DFT results

With vdW-DF-C09, we obtain for V(Y)× (next to 2 Ge, 1 S and 3 Se) in Y6Ge2Se3S in P-1 (36-atom supercell, elemental reference states) (remark: doubtful: it includes the strain energy of another functional's geometry) an E_f of 3.5 eV.
With r2SCAN, we obtain for YNi3Al2 in Cmmm an a-axis length of 5.147 Å, a length of lattice vector b of 8.520 Å, a c of 4.023 Å, a ρ_calc of 6.005 g/cm³, a mean nearest-neighbour distance of 2.535 Å and a mean bond length at the Al site for 8-fold coordination of 2.508 Å.
Calculations on Bi(Sn) in SnSe (stannous selenide) in I4/m (substitution level 1/12) with TPSS yield a calculated largest spacing between adjacent energy levels near the Fermi level of 0.971 eV and a calculated ε(lowest unoccupied) − ε(highest occupied) of 0.000 eV. In experiments on undoped SnSe (phase not stated), the band gap is 0.9 eV (indirect, bulk).
Calculations on Al(Ti) in V2Ti2O7 in C2/m (substitution level 1/6) with r2SCAN yield a total magnetic moment per cell of 11 Bohr magnetons and a maximum atom-resolved spin moment of 1.597 Bohr magnetons.
With rev-vdW-DF2, we obtain for Au(Co) in L12 VCo3 (substitution level 1/24) (remark: doubtful: it includes the strain energy of another functional's geometry) an energy of substitution of 1.1 eV.
Calculations on Ta2MoWS8 in Pmm2 with HSE06+D3(BJ) yield an enthalpy of formation of -1.1 eV per atom.
With MACE-MPA-0 (machine-learned potential), we obtain for HfNb2VC4 in I4/mmm a Voigt–Reuss–Hill shear modulus of 180.3 GPa, an isotropic Young's modulus in the Voigt–Reuss–Hill (VRH) scheme of 447.7 GPa, an elastic constant C11 of 612.1 GPa, an elastic constant C12 of 128.3 GPa, an elastic constant C13 of 125.8 GPa and an elastic constant C33 of 612.2 GPa.
With r2SCAN, we obtain for V(O)× in La3ZrO in Pm-3m (calculated in a cell of 40 atoms) a density of states N(E) averaged over approximately EF ± 0.4 eV of 1.056 states/eV per atom.
Calculations on ScNi2Sb(10-10) in P63/mmc (t_film = 10.9 Å) with SG4 (remark: doubtful: it includes the strain energy of another functional's geometry) yield a surface formation energy of 2.0 J/m².
Calculations on TaCo3(100) in I4/mmm (t_film = 7.2 Å) with SevenNet-0 (machine-learned potential) yield a surface formation energy of 2.3 J/m².
With vdW-DF-C09, we obtain for V(Cu)× (site 3 of 3) in Rh3Cu5 in R-3m (supercell size: 32 atoms, chemical potential limit: Rh-rich) (remark: doubtful: it includes the strain energy of another functional's geometry) an E_f of 1.8 eV.
Calculations on MnPtSe3S in Pm with LDA yield a maximum atom-resolved spin moment of 2.796 Bohr magnetons.
Calculations on RbBr2Cl(010) in Cm (t_film = 10.2 Å) with LDA yield a calculated lowest direct bandgap of 1.854 eV.
With PBEsol, we obtain for C(N) (site 6 of 8) in ZnN6 in C2 (C doping level: 2.08%) a total magnetic moment per cell of 1 Bohr magnetons and a maximum atom-resolved spin moment of 0.301 Bohr magnetons.
Calculations on CuSbSnS4 in Imma with r2SCAN+rVV10+SOC yield a density of states N(E) averaged over approximately EF ± 0.4 eV of 0.217 states/eV per atom.
Calculations on the (11-20) surface of RbLiRhF6 in P312 (10.5 Å film) with PBEsol yield a surface formation energy of 0.8 J/m².
With PET-OMat-S (machine-learned potential), we obtain for TaNb2MoW12 in Fmmm a mean atomic volume of 16 A^3/atom.
Calculations on NbRhAl2(110) in P4/mmm (t_film = 8.3 Å) with PBEsol yield a surface formation energy of 2.1 J/m².
With r2SCAN, we obtain for Pt3Au in Pm-3m an a-axis length of 3.985 Å.
With HSE06, we obtain for ScLiSe2 in P-421m a calculated electronic band gap of 1.9 eV.
With LDA, we obtain for Sr2NiCuAs2 in P-6m2 (remark: doubtful) a density of states N(E) averaged over approximately EF ± 0.4 eV of 0.407 states/eV per atom.
With r2SCAN, we obtain for the (11-20) surface of Hg2Zn3SeTe4 in R3m (6.5 Å film) an EA of 3.9 eV.
With PBEsol, we obtain for Ag2SnGeBr6 in R3 an a-axis length of 7.156 Å and a c of 19.50 Å.
With LDA, we obtain for UCuGe(11-20) in P-6m2 (t_film = 6.1 Å) a work function φ of 4.0 eV.
With HSEsol, we obtain for the (100) surface of Ca2CdAs2 in Cmc21 (8.6 Å film) an EA of 3.3 eV.
Calculations on CoNi3B4 in Cm with r2SCAN yield a ρ_calc of 7.383 g/cm³, a mean nearest-neighbour distance of 1.929 Å, an a-axis length of 5.810 Å, a length of lattice vector b of 5.935 Å, a c of 3.910 Å and a β (conventional cell) of 111.8 °.
With r2SCAN, we obtain for Zn substituting for Au (site 2 of 4) in Pt2PdAu9 in P4/mmm (1 in 18) a c of 12.15 Å, an average of the 12 shortest interatomic distances from the doping site of 2.834 Å and a volumetric strain based on volume per atom of -0.804 %.
With r2SCAN, we obtain for Pb substituting for Al in Ta4AlC3 in P63/mmc (12.5% Pb) an a-axis length of 3.132 Å, a c of 24.27 Å, an average of the 12 shortest interatomic distances from the doping site of 3.043 Å and a volumetric strain based on volume per atom of 0.797 %.
Calculations on K3Cu2O4 in Cmcm with HSE06 yield a calculated ε(lowest unoccupied) − ε(highest occupied) of 1.826 eV and a maximum atom-resolved spin moment of 0.680 Bohr magnetons.
Calculations on SrCaSe2S2 in Pnc2 with mBEEF yield an enthalpy of formation of -1.5 eV per atom.
With PBEsol, we obtain for TiCo2Ge(110) in Fm-3m (t_film = 6.1 Å) a work function φ of 4.4 eV.
Calculations on the (100) surface of ScSbTe in I4/mmm (10.3 Å film) with WC (remark: doubtful: it includes the strain energy of another functional's geometry) yield a surface formation energy of 0.8 J/m².